{"formula": "PdMnO4", "case": "chlorine at the oxygen position (next to 2 Mn and 1 Pd) in a sheet, substituted fraction x = 1/24", "xc": "r2SCAN+rVV10", "remark": "not the ground state", "calculated widest gap near the Fermi level [eV]": 1.294, "calculated gap between filled and empty levels [eV]": 0.180}
{"formula": "(11-20) GaSb surface", "sg": "R-3m", "case": "d_slab = 8.7 Å", "xc": "r²SCAN", "ionization energy [eV]": 4.71, "experiment": "GaSb (F-43m): ionisation energy = 4.76 eV"}
{"formula": "NbZrSi2As2", "sg": "P4mm", "case": "hafnium at the zirconium position, substituted fraction x = 1/4", "xc": "r²SCAN", "substitution energy [eV]": 0.23}
{"formula": "MnN2Cl2", "sg": "C2/m", "case": "neutral Cl-on-N antisite, 35-atom cell", "xc": "r²SCAN", "remark": "not the ground state", "net spin moment of the cell [μB]": 37, "largest spin moment on one atom [μB]": 4.574}
{"formula": "Sc3CaLi4", "sg": "Cmmm", "xc": "PET-OMAD-S (machine-learned potential)", "bulk modulus [GPa]": 29}
{"formula": "(010) ordered GaP0.2As0.6Sb0.2 surface", "sg": "Cm", "case": "d_slab = 8.1 Å", "xc": "HISS+SOC", "electron affinity [eV]": 3.82}
{"formula": "Ga2NAs", "sg": "Pm", "xc": "BEEF-vdW", "density of states within about 0.4 eV of the Fermi level [states/eV per atom]": 0.096}
{"formula": "Zn3Mo", "sg": "Pm-3m", "case": "neutral zinc-site vacancy, 32-atom supercell", "xc": "r²SCAN", "mean outward shift of the defect site's first shell of neighbours [Å]": -0.044, "largest shift of a host atom [Å]": 0.084}
{"formula": "Co2BaN2", "sg": "I4/mcm", "case": "carbon at the nitrogen position, substituted fraction x = 1/12", "xc": "WC", "remark": "doubtful: it includes the strain energy of another functional's geometry", "substitution energy [eV]": 1.72}
{"formula": "Al2Ga4P3Sb3", "sg": "P3m1", "case": "zinc at the gallium position (site 4 of 4), substituted fraction x = 1/12", "xc": "mBEEF", "remark": "doubtful: it includes the strain energy of another functional's geometry", "substitution energy [eV]": 0.14}
{"formula": "AlAsSiS", "sg": "P3m1", "case": "nanosheet, 2-layer", "xc": "GW (G0W0@HSE06)", "calculated band gap [eV]": 2.47}
{"formula": "(010) ordered ZnS0.25Se0.75 surface", "sg": "Cm", "case": "d_slab = 5.9 Å", "xc": "r2SCAN+D4+SOC", "remark": "doubtful: it includes the strain energy of another functional's geometry", "surface energy [J/m2]": 0.57}
{"formula": "(010) IrY2Si surface", "sg": "Amm2", "case": "d_slab = 4.1 Å", "xc": "PET-OMat-S (machine-learned potential)", "surface energy [J/m2]": 1.10}
{"formula": "NiCoIr2", "case": "(100)-oriented film, thickness of about 7 Å, with substitution of the outermost Co by Fe", "xc": "PBEsol", "work function [eV]": 5.23}
{"formula": "FrAt", "sg": "Pm-3m", "case": "bromine at the astatine position, substituted fraction x = 1/16", "xc": "mBEEF", "calculated widest gap near the Fermi level [eV]": 3.409, "calculated gap between filled and empty levels [eV]": 3.409}
{"formula": "TeSe2", "sg": "C2", "xc": "HISS", "calculated band gap [eV]": 1.84}
{"formula": "(001) WGe2 surface", "sg": "Pnma", "case": "d_slab = 4.3 Å", "xc": "r²SCAN", "mean distance to the nearest neighbour [Å]": 2.545, "distance between the film's outermost nuclei [Å]": 3.737, "shortest distance between two atoms [Å]": 2.507}
{"formula": "BeHg2Te3", "sg": "P3m1", "case": "neutral Hg vacancy (site 1 of 4), 36-atom cell, from the pure elements", "xc": "MACE-MPA-0 (machine-learned potential)", "formation energy [eV]": 0.23}
{"formula": "(001) Ag2BaGeS4 surface", "sg": "I222", "case": "d_slab = 4.0 Å", "xc": "r²SCAN", "calculated smallest direct gap [eV]": 2.403}
{"formula": "Sn2Ge3S2Se3", "sg": "Cm", "case": "(010) surface, 4.0 Å film", "xc": "PBEsol", "surface energy [J/m2]": 0.23}
{"formula": "Sn3Au", "sg": "C2", "case": "neutral gold-site vacancy (site 2 of 3), Sn-rich limit, 32-atom supercell", "xc": "GAM", "remark": "doubtful: it includes the strain energy of another functional's geometry", "formation energy [eV]": 0.46}
{"formula": "Ni5Pd7", "case": "(100)-oriented film, slab thickness of about 11 Å", "xc": "r²SCAN", "density of states within about 0.2 eV of the Fermi level [states/eV per atom]": 0.811, "spin polarisation near the Fermi level [%]": -53.82, "largest spin moment on one atom [μB]": 1.117}
{"formula": "(100) Cd6SSe4Te surface", "sg": "C2", "case": "d_slab = 19.4 Å", "xc": "PET-MAD-S 1.6 (machine-learned potential)", "surface energy [J/m2]": 0.37}
{"formula": "AlCo", "sg": "P3m1", "xc": "HSE06", "net magnetic moment [μB/atom]": 0.84}
{"formula": "Bi3SbSe3Te3", "sg": "Cm", "case": "hafnium at the bismuth position (site 2 of 3), substituted fraction x = 1/9", "xc": "r2SCAN+rVV10", "substitution energy [eV]": -1.86}
{"formula": "(100) In3Ni7 surface", "sg": "C2/m", "case": "d_slab = 19.5 Å", "xc": "r2SCAN+rVV10", "calculated band gap [eV]": 0.00}
{"formula": "Sc2Hf3N4", "sg": "P-3m1", "xc": "LDA", "density of states within about 0.4 eV of the Fermi level [states/eV per atom]": 0.323}
{"formula": "monoclinic LaTaO4", "sg": "P21/c", "case": "Nb substituting for Ta, 1 in 4", "xc": "PBEsol", "calculated widest gap near the Fermi level [eV]": 3.266, "calculated gap between filled and empty levels [eV]": 3.266}
{"formula": "(110) ordered Ta0.5Nb0.5Mo surface", "sg": "P4/mmm", "case": "d_slab = 9.0 Å", "xc": "HSE06", "work function [eV]": 4.61}
{"formula": "Al3ZnSr2", "sg": "Cm", "case": "calcium at the strontium position (site 2 of 2), substituted fraction x = 1/8", "xc": "PBEsol", "substitution energy [eV]": -0.08}
{"formula": "(100) orthorhombic perovskite OsNaO3 surface", "case": "d_slab = 5.4 Å", "xc": "r²SCAN", "surface energy [J/m2]": 1.18}
{"formula": "Sn4ZnCu3Sr2", "sg": "C222", "case": "aluminum at the tin position (site 1 of 3), substituted fraction x = 1/12", "xc": "r²SCAN", "lattice constant a [Å]": 6.317, "lattice constant b [Å]": 6.297, "lattice constant c [Å]": 11.15, "mean distance from the doped site to its 4 nearest neighbours [Å]": 2.593, "change in volume per atom [%]": -1.233}